DFT results

formula  symmetry  method  remark  result
orthorhombic SiS2(110) deposited on tetragonal KAlF4(001), lattice match 2  -  r²SCAN+rVV10  -  interface separation energy 0.140 J/m^2; minimum interfacial distance 2.91 angstrom; interface dipole 0.386 eV
C2/m NbTe2(20-1) on Fm-3m AgBr(111)  -  r²SCAN+rVV10 with HSE06 band edges  this method failed a lab check: a barrier's change between two metals on one substrate  barrier height Φ_Bn 1.42 eV; barrier height Φ_Bp 0.525 eV
HgxCd1−xS (x = 0.5)–Cd0.375Mg0.625S0.9375Se0.0625 heterointerface, strained to Hg0.5Cd0.5S (001)  -  HSE06 + SOC  -  conduction band lineup (Cd0.375Mg0.625S0.9375Se0.0625 measured from Hg0.5Cd0.5S) 1.38 eV; valence band lineup (Hg0.5Cd0.5S measured from Cd0.375Mg0.625S0.9375Se0.0625) 0.626 eV; calculated band gap E_g of Hg0.5Cd0.5S 1.16 eV; calculated band gap E_g of Cd0.375Mg0.625S0.9375Se0.0625 3.16 eV
I23 Bi12GeO20(100) on I-42m Zr3GeO8(001)  -  r²SCAN+rVV10  -  interface separation energy 1.16 J/m^2; minimum interfacial distance 2.10 angstrom; interface dipole -1.26 eV
β-Al0.25In0.25Ga1.5O3/β-Al0.25Ga1.75O3 on β-Ga2O3(−201)  -  a dielectric-dependent hybrid + SOC  -  conduction band lineup (β-Al0.25Ga1.75O3 measured from β-Al0.25In0.25Ga1.5O3) 0.0913 eV; calculated band gap E_g of β-Al0.25In0.25Ga1.5O3 5.05 eV; calculated band gap E_g of β-Al0.25Ga1.75O3 5.25 eV
orthorhombic Zr2Se(010) deposited on trigonal ZrS2(0001)  -  r²SCAN+rVV10  this method failed a lab check: work of separation  interface separation energy 1.92 J/m^2
cubic ScF3(100) deposited on monoclinic Li3TaO4(001)  -  r²SCAN+rVV10  -  interface separation energy 1.46 J/m^2; minimum interfacial distance 1.82 angstrom; interface dipole 1.87 eV
forsterite (Mg2SiO4)  -  DD-r²SCANH  -  DD-r2SCANH minimum direct gap minus fundamental gap 0.00 eV
LiNpSb2  P4/nmm  r2SCAN  -  ΔH_f -0.82 eV atom⁻¹
HfMoN  P4/nmm  r2SCAN  -  work of adhesion at the interface with Al(111) calculated with the r2SCAN functional 1.01 J/m^2; r2SCAN interface energy with Al(111) 1.50 J/m^2; adhesion-to-cohesion ratio for contact with aluminum (111) at the r²SCAN level 0.54
monolayer SnSe2 on Bi(01-12)  -  r²SCAN+rVV10 with HSE06 band edges  this method failed a lab check: a barrier's change between two contacts, against spectra  barrier height Φ_Bn 0.157 eV; barrier height Φ_Bp 1.28 eV
pyrochlore Gd2Sn2O7(110)/half-Heusler NbFeSb(110)  -  r²SCAN+rVV10 with HSE06 band edges  4f levels left out  valence band lineup (Gd2Sn2O7 measured from NbFeSb) -2.95 eV; conduction band lineup (Gd2Sn2O7 measured from NbFeSb) 0.351 eV
HfO2(010) (Pbca) deposited on trigonal SiO2(10-10)  -  r²SCAN+rVV10  -  minimum interfacial distance 1.64 angstrom
WS2/antimonene heterobilayer  -  r²SCAN+rVV10 with HSE06 band edges  -  conduction band lineup (WS2 measured from antimonene) -0.375 eV
Al2Si2O7  C2/c  r2SCAN  -  shear modulus 88 GPa; modulus of elasticity in tension 220 GPa
CsCl-type SmRh(110) deposited on fcc Cu(100), lattice match 3  -  r²SCAN+rVV10  -  interface separation energy 2.86 J/m^2; minimum interfacial distance 2.59 angstrom; Φ(SmRh) − Φ(Cu) -1.06 eV
tetragonal Th2N2Te(101)/rhombohedral Tl2O(0001)  -  r²SCAN+rVV10 with HSE06 band edges  -  valence band lineup (Th2N2Te measured from Tl2O) 1.25 eV; conduction band lineup (Th2N2Te measured from Tl2O) 2.34 eV
Cr3Zr on amorphous HfO2  -  r2SCAN  a learned potential made the glass  workfunction of the detached gate metal 3.49 eV; work of separation W_sep without relaxation 3.31 J/m^2
Im-3m Na(100) on Cmcm Hf3AlN(021), fit 2  -  r²SCAN+rVV10  -  interface separation energy 1.14 J/m^2; minimum interfacial distance 3.05 angstrom; Φ(Na) − Φ(Hf3AlN) -1.58 eV
PtSe2/PbI2 heterobilayer  -  HSE06 with r²SCAN's spin-orbit shift  -  calculated band gap E_g of PbI2 2.54 eV; calculated band gap E_g of PtSe2 1.74 eV
hexagonal Ta4AlC3(0001) deposited on L21 Co2FeAl(111)  -  r²SCAN+rVV10  -  interface separation energy 4.66 J/m^2; minimum interfacial distance 2.34 angstrom; Φ(Ta4AlC3) − Φ(Co2FeAl) 0.388 eV
hexagonal CaAgAs(10-10)/cubic GeTe(111)  -  r²SCAN+rVV10 with HSE06 band edges  -  valence band lineup (CaAgAs measured from GeTe) 0.169 eV
orthorhombic Zr3AlN(001) deposited on cubic PtP2(110)  -  r²SCAN+rVV10  -  minimum interfacial distance 2.37 angstrom; interface dipole -1.25 eV
orthorhombic Na2PtO2(010)/trigonal Si3N4(10-10), lattice match 2  -  r²SCAN+rVV10 with HSE06 band edges  -  valence band lineup (Na2PtO2 measured from Si3N4) 0.186 eV; conduction band lineup (Na2PtO2 measured from Si3N4) -2.77 eV